- amorphous In-Ga-Zn-O (In:Ga:Zn = 2:3:1), O atom (bonded to 1 In, 1 Ga and 1 Zn; 3.60 Å from the defect) at an O vacancy (charge 0; the missing O was bonded to 1 In and 2 Ga; nearest metals Ga at 1.7 Å, Ga at 1.8 Å, In at 2.6 Å, In at 3.2 Å and Zn at 3.5 Å): r²SCAN (remark: not checked against measurements; a learned potential made the glass; with the core hole its sign may differ) initial-state O 1s binding energy relative to the average for oxygen in the defect-free film -0.77 eV, initial-state oxygen 1s core-electron binding energy minus that of the same atom without the defect 0.02 eV
- gas-phase reaction between VOCl3 and SiH2Cl2 yielding the addition product V(SiH2ClO)Cl4: ωB97X-D3(BJ) Hirshfeld charge q_V in reactant 1 0.45 e, Si–Cl bond length (reacting bond, second reactant) 2.04 angstrom, MBO of the reacting Si–Cl bond in reactant 2 1.18, Hirshfeld charge of the silicon atom in the second reactant 0.35 e
- alpha-quartz silica (P3221, no. 154), O_{i}-Zr_{Si}, net spin 0 μB at charge 0 and 1 μB at charge -1: r²SCAN (remark: a lower electronic state was found; from an extrapolated curve; such barriers missed their lab check, and real ones can be far lower) ΔEb for electron capture, q = 0 (classical, from potential energy curves along the configuration coordinate) 0.02 eV
- aqueous cleavage of the Si-O bond of SiH(SiH3)2-OH (a cluster model of silicon) by OH⁻, 3 further explicit waters, etchant at 1 mol/L, associative path: r2SCAN-D4/SMD//B3LYP-D4 (remark: this method missed its lab check) activation free energy at 25 °C (largest rise from the reactants or any earlier minimum) 53.0 kJ mol⁻¹, log₁₀(k_TST/s⁻¹) per bond (25 °C, [etchant] = 1 M) 3.5
- CH3CH(CH3)OH* → CH3CH(CH2)OH* + H* on Ru(0001) precovered with 1.3 dmbd nm⁻², 1.59 nm² cell, dmbd: 2,3-dimethylbutadiene: r2SCAN+rVV10//rev-vdW-DF2 (remark: the same calculation in rev-vdW-DF2 missed its lab check on clean surfaces' barriers) forward activation barrier from the adsorbed reactant 0.73 eV
- 4H-SiC (P63mc), interstitial Al, 4H polytype, charge +1, no free-carrier scattering, averaged over directions: r2SCAN + T-matrix and Boltzmann transport (remark: this method missed its lab check on dopants that give free carriers; the defect's scattering is probably a little low; rough, as it's largely extrapolated to long waves) lattice thermal conductivity at 300 K for a defect concentration of 1 × 10²¹ cm⁻³ 89.3 W/mK
- substitutional Mg on the Al site at the Σ5 (310)[001] symmetric tilt grain boundary in L1₂-ordered Al3Sc, one solute atom per 1.06 nm²: RPBE (remark: not checked against measurements) Rice-Wang change in work of separation per solute atom, solute left in its as-cleaved position (negative if embrittling) 0.04 eV
- dimerized Si(100) (2×1) with a monolayer of H, one on each dimer atom, C atom (in C7H9Mn; bonded to 2 H and 2 C) of the adsorbed product of the step Si-H* + Mn(EtCp)2 → Si-Mn(EtCp)* + EtCpH, coverage 0.85 per nm²: HSE06 ΔSCF on r2SCAN+rVV10 geometries (remark: its lab check passed, but had no case like this; the product may have lower forms) BE(C 1s) relative to E_vac of the surface prior to adsorption (single-line experimental calibration) 290.03 eV